| Crystal | System | Method | Surface energy per unit area [J/m2] |
|---|---|---|---|
| CaC2-type cerium dicarbide (110) | d_slab = 10.5 Å | MACE-MPA-0 (machine-learned potential) | 0.8 |